Simulation summary

transition-state theory on r2SCAN+rVV10 run on clean (111) facet of Cu, reaction [C5H7O2]* + HfCp2Cl2 → Cl* + [C5H7O2]Hf(C5H5)2Cl* (HfCp2Cl2 = dichlorobis(cyclopentadienyl)hafnium) at a full inhibitor layer of acetylacetone (enol) (bound by Hacac → C5H7O2* + ½ H2; 2.7 per nm²), lateral cell area 1.48 nm², under 10 Pa of gas (remark: not checked against measurements; a higher saddle may lie on the way; a product has no bond to the surface, and might desorb; an unconfirmed saddle; with estimated vibrations) finished: decadic logarithm of the reverse reaction rate constant, k in s⁻¹, at 250 °C = -0.9
r2SCAN run on AlAu (#11), vacant Al site (VAl), unit cell angle β = 92° (remark: this method missed its lab check on diffusion in compounds) finished: migration barrier along b = 0.69 eV, activation energy for diffusion along b (formation + migration), stoichiometric crystal at 300 °C = 1.48 eV, diffusion barrier along [010] with the lowest metastable state along the pathway as the energy zero = 0.51 eV
transition-state theory on rev-vdW-DF2//r2SCAN+rVV10 run on clean (0001) facet of Ru, hexanethiol adsorbed, surface cell area 1.01 nm² (remark: this method missed its lab check on desorption) finished: activation energy of non-dissociative desorption at 250 °C (Arrhenius) = 1.94 eV, common logarithm of k_des in s⁻¹ for the molecularly adsorbed species leaving intact at 150 °C = -4.4, common logarithm of k_des in s⁻¹ for the molecularly adsorbed species leaving intact at 250 °C = 0.0, common logarithm of k_des in s⁻¹ for the molecularly adsorbed species leaving intact at 350 °C = 3.0, common logarithm of k_des in s⁻¹ for the molecularly adsorbed species leaving intact at 450 °C = 5.2
rev-vdW-DF2//r2SCAN+rVV10 run on hydroxylated rutile SnO2(110), with 4.7 terminal OH and 4.7 bridging OH per nm², after adsorbing 1.6 HCl per nm², 1.29 nm² supercell (remark: sensitive to the slab's thickness) finished: shift of the vacuum level from the unmodified surface, relative to the potential deep in the slab = 0.12 eV
ωB97M(2)//PBE0-D3(BJ) run on the gas-phase reaction InMe2(NiPr2) → InMe2(NHiPr) + propene (remark: not checked against measurements) finished: reaction enthalpy ΔHr at T = 298 K = 68.8 kJ/mol
r2SCAN with HSE06 band edges run on cubic Y2O3 (Ia-3), Be on Y's site, on the 8a site with 6 O neighbours at a mean 2.28 Å, in the growth that favours it most, with chemical potentials relative to the elements of -4.85 eV for Be and -8.04 eV for Y (remark: not checked against measurements) finished: formation energy in the +3 charge state with the Fermi level at the valence band maximum = 1.11 eV, formation energy in the +2 charge state with the Fermi level at the valence band maximum = 1.84 eV, formation energy in the -1 charge state with the Fermi level at the valence band maximum = 5.13 eV, formation energy (EF = Eg/2) = 2.31 eV
LC-ωPBE-D3(BJ)/SMD//B3LYP-D4 run on aqueous cleavage of the Si-N bond of Si(NH2)2(OH)-NHSiH3 (a cluster model of silicon nitride) by water (helped by acetic acid), 3 additional explicit water molecules, 1 M etchant, associative mechanism (remark: this method missed its lab check; in ωB97M-V/SMD it lies below a neighboring minimum, so is no barrier from that side) finished: free energy of the hydrogen-transfer transition state TS2 with respect to the isolated reactants at 25 °C = -2.9 kJ/mol, Gibbs free energy of TS5 (H transfer) relative to the separated reactants at 25 °C = -23.0 kJ/mol
PBEsol + Boltzmann transport with electron-phonon scattering run on MoPt2 (#71), axes labelled in order of increasing length, a to c (remark: the same calculation in r2SCAN missed its lab check on Hall coefficients for a constant mean free path; the lattice has imaginary phonons at 295 K in one or more functionals; so anisotropic that a polycrystal's value can lie far from the mean) finished: weak-field ordinary Hall coefficient at 295 K with the magnetic field along the a axis = 3.17 ×10⁻¹⁰ m³/C, 295 K ordinary Hall coeff. (low field, B along b, − for electrons, + for holes) = 2.05 ×10⁻¹⁰ m³/C, initial slope dρ_H/dB of the ordinary Hall resistivity at 295 K for B ∥ c (negative if electron-like) = 3.55 ×10⁻¹⁰ m³/C, direction-averaged ordinary low-field Hall coefficient RH at 295 K (negative for electrons) = 2.92 ×10⁻¹⁰ m³/C, Hall mobility μH limited by electron-phonon scattering (T = 295 K, from orientationally averaged quantities) = 21 cm² V⁻¹ s⁻¹
a collision-limit estimate on r2SCAN-D4//PBE0-D3(BJ) run on gas-phase reaction Te(nPr)2 → Te(nPr) + nPr (remark: not checked against measurements) finished: upper limit of log10 k∞ (k∞ in s⁻¹) at 200 °C = -1.3, upper limit of log10 k∞ (k∞ in s⁻¹) at 300 °C = 2.5, upper limit of log10 k∞ (k∞ in s⁻¹) at 400 °C = 5.2
HSE06 on r2SCAN geometries run on CW2 (#162), Ni diffusing by the vacancy mechanism, occupying the W lattice site, associated with a missing W atom (remark: not checked against measurements; a hybrid on so coarse a k-mesh is unreliable in a metal; activation energies built on it missed their lab check) finished: Em in the (001) plane = 2.93 eV
HSE06-D3(BJ)//r2SCAN+rVV10 run on amorphous WO3 with 4.1 OH/nm² (model of the native oxide on W), reaction Hf(MeCp)2Me(OMe) → Hf(MeCp)2(OMe)* + Me* (Hf(MeCp)2Me(OMe) = methoxo(methyl)bis(methylcyclopentadienyl)hafnium), surface cell area 1.46 nm² (remark: not checked against measurements; one patch of a glass that a learned potential made) finished: reaction energy from the separated reactants to the adsorbed products = -1.99 eV
r2SCAN+rVV10 run on low-density SiO2 glass, one H2 molecule, diffusion bottleneck of a single cell, in an Si10O10 ring, centered 2.84 Å from the closest atom of the guest-free glass, closest contact d(H–O) = 2.56 Å (remark: the glass is a bond-switching model; the top is approximate, as no saddle converged) finished: hopping distance for the barrier crossing = 3.8 Å, largest net host-atom displacement for the hop across the barrier = 0.1 Å, hopping barrier for that one jump from its shallower minimum, using coarser settings = 0.02 eV, ΔE‡ for that one hop from the deeper to the shallower site (coarser settings) = 0.04 eV
PBEsol + transition-state theory with r2SCAN vibrations run on LuSi (#63), ideal stoichiometry (remark: the same calculation in r2SCAN missed its lab check on diffusion in compounds; a lower path may exist) finished: diffusion activation energy Q of Si along [100] for net transport, not tracer diffusion, at 300 °C = 4.60 eV, log10 D_Si (cm²/s) at 100 °C, ∥ a, net transport, not tracer = -62.0, log10 D_Si (cm²/s) at 300 °C, ∥ a, net transport, not tracer = -40.2, log10 D_Si (cm²/s) at 400 °C, ∥ a, net transport, not tracer = -34.2
LC-ωPBE-D3(BJ)/SMD//B3LYP-D4 with no outer waters run on aqueous conversion of [Ce(C6H4O2)(OH)(H2O)4] (distorted pentagonal bipyramidal, doublet, ligand bound by 2 phenolic O) to [Ce(C6H4O2)(OH)(H2O)3] (trigonal prismatic, doublet, ligand bound by 2 phenolic O), balanced by liquid water; ligand, in any protonation state: catecholate (remark: not checked against measurements) finished: standard Gibbs free energy change at 25 °C = -7.7 kJ/mol
ωB97M-V/SMD//B3LYP-D4 with 12 explicit outer waters run on [Pd(NH3)3(OH)]+ in water, square-planar coordination, spin singlet finished: total IAO charge on the outer water molecules = 0.03 e
rev-vdW-DF2 on r2SCAN+rVV10 geometries run on HfSiO4 in the amorphous state, one H2O molecule, lowest-energy site in one cell, centered 2.52 Å from the nearest atom of the pristine glass, shortest contact H–O 2.16 Å (remark: not checked against measurements; a learned potential made the glass; for the intact gas, which may also react with the glass) finished: solution energy (relative to the free gas, negative if bound) = -1.26 eV
rev-vdW-DF2 run on substitutional Br on the S site in freestanding 1T-HfS2 monolayer (remark: a shallow level, mostly set by the cell's size; depends on the cell's size; such values missed their lab check) finished: (+/0) level relative to the valence band maximum = 0.99 eV, donor ionization energy (+/0) = 0.23 eV, (+1/0) charge transition level relative to the vacuum level = -5.53 eV
HSE06 run on an O vacancy near the interface of Al2O3 on Si(001), 4.3 Å into the amorphous Al2O3 from interface 1, the upper (001) face of Si against Al2O3, at a site bonded to 3 Al (remark: one site in one model; this method missed its lab check) finished: Fermi contact coupling of 27Al at the atom carrying the most spin, charge state +1 = 647.7 MHz
CCSD(T)//ωB97X-D3(BJ) run on the gas-phase dissociative ionization e⁻ + CClBrI → CClI + Br⁺ + 2 e⁻ (remark: not checked against measurements) finished: Eth (thermochemical, 0 K) = 13.94 eV
r2SCAN-D4//ωB97X-D3(BJ) run on reaction FeF(CO)3(g) + e⁻ → Fe(CO)3⁻(g) + F(g) (remark: not checked against measurements; a ground state's spin is unsure) finished: Eth (thermochemical, 0 K) = 2.27 eV
ωB97M-V//ωB97X-D3(BJ) run on formation of the CF3CHCHCF2⁺/F⁻ ion pair in electron collisions with free CF3CH=CHCF3 molecules, parent molecule: (E)-1,1,1,4,4,4-hexafluoro-2-butene (remark: not checked against measurements) finished: Eth (thermochemical, 0 K) = 9.66 eV
HSE06 ΔSCF on r2SCAN geometries run on amorphous InGaZnO4 (cooled at 3 K/ps), metal with a share of the trapped electrons at interstitial H (charge -1; with two electrons trapped on metals) (remark: not checked against measurements; a learned potential made the glass; without the cell's charged background, about 0.2 eV higher per unit of positive charge; some sites may ionize in a larger cell; most sites include a lasting rearrangement of the glass; most sites are probably less stable than at charge +1) finished: Ga 2p binding energy minus its mean value in the defect-free film (averaged over 10 Ga sites) = -0.48 eV, minimum Ga 2p core-level binding-energy shift over 10 Ga sites (relative to the Ga mean in the defect-free film) = -1.18 eV, Ga 2p core-level binding energy shift relative to the Ga average in the defect-free film (maximum over 10 sites where the atom is Ga) = -0.10 eV, Zn 2p binding energy minus its mean value in the defect-free film (averaged over 5 Zn sites) = -0.06 eV, minimum Zn 2p core-level binding-energy shift over 5 Zn sites (relative to the Zn mean in the defect-free film) = -0.27 eV, Zn 2p core-level binding energy shift relative to the Zn average in the defect-free film (maximum over 5 sites where the atom is Zn) = 0.07 eV
PBE0-D3(BJ)//ωB97X-D3(BJ) run on gaseous MgCl(NCO), name: chloro(isocyanato)magnesium (remark: not checked against measurements) finished: vertical ionization energy = 10.52 eV, adiabatic ionisation energy = 10.44 eV, electron affinity at the fixed neutral geometry = 0.59 eV, EA (adiabatic) = 1.26 eV, anion vertical detachment energy = 2.07 eV
scalar-relativistic r2SCAN run on Mg–Cd pair (neutral atoms, isolated), most stable electronic state found finished: HOMO eigenvalue at an interatomic distance of 1.1 Å = -4.34 eV, HOMO eigenvalue at an interatomic distance of 1.2 Å = -4.23 eV, HOMO eigenvalue at an interatomic distance of 1.3 Å = -4.03 eV, HOMO eigenvalue at an interatomic distance of 1.4 Å = -3.89 eV, HOMO eigenvalue at an interatomic distance of 1.5 Å = -3.76 eV, HOMO eigenvalue at an interatomic distance of 1.6 Å = -3.66 eV
PBE0-D3(BJ)//ωB97X-D3(BJ) run on gas-phase ion-pair formation e⁻ + ZnH(OiPr) → ZnH⁻ + OiPr⁺ (rearranged) + e⁻ (remark: not checked against measurements) finished: Eth (thermochemical, 0 K) = 8.48 eV
PBEsol run on CsCl-type RhAl with a Σ3 (552)/(112)[1-10] asymmetric tilt grain boundary (remark: not checked against measurements) finished: work of separation into two free surfaces = 3.32 J m-2
rev-vdW-DF2//r2SCAN+rVV10 run on Si(110), with one H on each top Si atom, etch step (*Si)(*SiH)SiF2 + HF(g) + H2O(g) → (*Si)SiF3 + *SiH2 + H2O(g) (HF breaking the Si-Si chain bond, with H2O as the proton's relay; once the site has reacted with 1 HF), 1.25 nm² cell (remark: not checked against measurements) finished: combined adsorption energy E_ads of both molecules in the pre-reaction complex (negative if favourable) = -0.78 eV, energy of reaction for infinitely separated reactants and products = -0.57 eV, rxn energy (sep. reactants → sep. products, best site found) = -0.71 eV, relative energy of the adsorbed product state (separated reactants = 0) = -0.80 eV, energy required to desorb the volatile reaction product = 0.22 eV
HSE06 ΔSCF on r2SCAN+rVV10 geometries run on Si0.5Ge0.5(100)-(2×1), with one H on each dimer atom, C atom (in C2H6N; bonded to 3 H and N; one of 2 alike) of reacted Sn(NMe2)4 (split into C6H18N3Sn (on Ge) and C2H6N (on Si)), coverage 0.82 per nm² (remark: its lab check passed, but had no case like this; one random arrangement of the alloy; other products may be lower) finished: binding energy Eb of the carbon 1s level with respect to the vacuum level of the surface without adsorbates (calibrated to one measured line) = 289.79 eV
r2SCAN + Boltzmann transport with a constant relaxation time run on C11b Ni2Ta, structure optimized with r2SCAN (remark: this method missed its lab check on Hall coefficients for a constant mean free path; the lattice has imaginary phonons at 295 K in one or more functionals) finished: weak-field ordinary Hall coefficient at 295 K with the magnetic field along the a axis = 2.69 ×10⁻¹⁰ m³/C, initial slope dρ_H/dB of the ordinary Hall resistivity at 295 K for B ∥ c (negative if electron-like) = 2.20 ×10⁻¹⁰ m³/C, direction-averaged ordinary low-field Hall coefficient RH at 295 K (negative for electrons) = 2.53 ×10⁻¹⁰ m³/C
HSE06 on r2SCAN geometries run on amorphous In-Zn mixed oxide with a molar In-to-Zn ratio of 5:1, In atom (neighbours O at 2.05, 2.06, 2.13 and 2.14 Å; H at 1.92 Å; nearest metal Zn at 3.06 Å; 1.92 Å from the defect) at an O vacancy holding two H (charge +2; as one H on metal and a hydroxyl; the missing O was bonded to 3 In; nearest metals In at 2.1 Å, In at 2.1 Å, In at 2.3 Å, In at 3.4 Å and In at 3.6 Å) (remark: such values missed their lab check, which had only other elements; a learned potential made the glass; includes a lasting rearrangement of the glass) finished: ¹¹⁵In C_Q = 125 MHz, EFG asymmetry parameter η = 0.79
r2SCAN run on HfN (Fm-3m), Au migration by the vacancy mechanism, on Hf's site, paired with a vacancy of Hf (remark: not checked against measurements) finished: binding energy of the solute–vacancy pair (positive values mean binding) = 1.03 eV
optB88-vdW//rev-vdW-DF2 run on C6H6/Ni(111) adsorption system (remark: the same calculation in rev-vdW-DF2 missed its lab check on binding energies) finished: harmonic-oscillator adsorption free energy at 10 Pa, 200 °C = -0.41 eV, harmonic-oscillator adsorption free energy at 10 Pa, 300 °C = -0.15 eV, harmonic-oscillator adsorption free energy at 10 Pa, 400 °C = 0.11 eV